compound; space group; case; functional; remark; result; expt.
rhombohedral CsSbTe₂; R3m; +1.2% shear strain between [0001] and [11-20]; LDA; doubtful; hole effective mass (harmonic mean over directions) 1.382 mₑ; -
orthorhombic CdMg₃RbP₃; Pmm2; -; mBEEF; doubtful; hole effective mass (harmonic mean over directions) 0.995 mₑ; -
monoclinic BiCa₄Te₂Br; P2; -; PBEsol; -; "hole effective mass (harmonic mean over directions) 0.428 mₑ; energy relative to the I4/mmm ordering 8.299 meV per atom"; -
layered lithium niobite; -; -3.6% uniaxial strain along [11-20]; TASK; -; hole effective mass (harmonic mean over directions) 0.700 mₑ; -
rhodochrosite (manganese(II) carbonate); R-3c; -2% uniaxial strain along [0001]; PBEsol; doubtful; hole effective mass (harmonic mean over directions) 3.076 mₑ; -
tetragonal Al₂AuCuTe₄; I-4; at 2 GPa; MVS; -; hole effective mass (harmonic mean over directions) 0.438 mₑ; -
triclinic ordered Mg₁.₅Zn₀.₅InPN₄; P1; -; r²SCAN; doubtful; hole effective mass (harmonic mean over directions) 1.326 mₑ; -
orthorhombic Hg₃PbSeTe₃; Pmm2; -; HLE17; doubtful; hole effective mass (harmonic mean over directions) 2.473 mₑ; -
triclinic C₂₀H₁₀N₂; P-1; at 3 GPa; non-SCC DFTB+LJ (tight binding); -; hole effective mass (harmonic mean over directions) 5.857 mₑ; -
tetragonal ZnCd₂Mg₃S₆; P-4m2; -; r²SCAN; -; hole effective mass (harmonic mean over directions) 0.588 mₑ; -
tetragonal SnKCs₂OF₅; I4mm; -; PBEsol; doubtful; hole effective mass (harmonic mean over directions) 2.388 mₑ; -
CaZnAs; C2/m; -; PBEsol; -; "hole effective mass (harmonic mean over directions) 0.650 mₑ; polycrystalline shear modulus in the Voigt-Reuss-Hill approximation 27.00 GPa; Young's modulus (Voigt–Reuss–Hill average) 69.79 GPa; Poisson's ratio from the Hill-averaged bulk and shear moduli 0.293; vL (polycrystal) 4.509 km/s"; -
orthorhombic SnWO₄; Pnna; -; r²SCAN; -; hole effective mass (harmonic mean over directions) 1.829 mₑ; -
tetragonal C₂₄H₂₀Si; P-42₁c; +0.5% biaxial strain in the (110) plane; r2SCAN+D3(BJ)-ATM; -; hole effective mass (harmonic mean over directions) 2.772 mₑ; -
rhombohedral BiLaMg₂O₆; R3; -; r²SCAN; doubtful; hole effective mass (harmonic mean over directions) 2.433 mₑ; -
monoclinic FeKSe₂; C2/c; +1.5% biaxial strain in the (001) plane; r²SCAN; -; "hole effective mass (harmonic mean over directions) 1.074 mₑ; largest on-site spin moment 3.383 Bohr magnetons; strain energy 1.171 meV per atom; mean in-plane stress (negative in compression) 0.499 GPa"; unstrained FeKSe2 (C2/c): ordered moment 3 μB (for Fe, moment perpendicular to chain)
orthorhombic carbon disulphide; Cmce; -; rev-vdW-DF2; doubtful; hole effective mass (harmonic mean over directions) 1.137 mₑ; -
tetragonal PbTiO3; P4mm; +0.75% shear strain between [110] and [001]; TASK; -; hole effective mass (harmonic mean over directions) 0.626 mₑ; -
K2BaMnV2O8; P-3m1; -1% biaxial strain in the (11-20) plane; EV93; doubtful; hole effective mass (harmonic mean over directions) 8.990 mₑ; -
monoclinic C₂H₁₂Ga₂N₂; P2₁/c; at 4 GPa; rVV10; doubtful; hole effective mass (harmonic mean over directions) 1.703 mₑ; -
trigonal AGS; P3m1; -3% uniaxial strain along [11-20]; r²SCAN; -; "hole effective mass (harmonic mean over directions) 0.709 mₑ; strain energy -1.521 meV per atom; σ (uniaxial, tension positive) -0.393 GPa"; -
rhombohedral SnMg₄S₃Te₂; R3m; -; r2SCAN+rVV10; -; hole effective mass (harmonic mean over directions) 0.459 mₑ; -
orthorhombic MoV₂O₈; Cmm2; -1.5% uniaxial strain along [100]; GLLB-SC; -; hole effective mass (harmonic mean over directions) 2.306 mₑ; -
rhombohedral PbAl₂BaO₆; R-3; -; HLE16; doubtful; hole effective mass (harmonic mean over directions) 2.715 mₑ; -